At the r2SCAN+rVV10 level, a vacuum-separated ZrO2 (100) slab containing 8 cation planes and constructed from the tetragonal structure (space group P42/nmc) (top and bottom surfaces each with 3 additional O bonded as peroxide per 37 Å² in-plane cell, indices in the 3.6 × 3.6 × 5.2 Å basis) (remark: not checked against measurements; it may have no barrier to the lower form; only metastable) shows a mean bond length of peroxide O bound to 3 cations (at the face with the lower vacuum level) of 2.18 Å and a mean Bader charge of peroxide O bound to 3 cations (at the face with the lower vacuum level) of -0.79 e.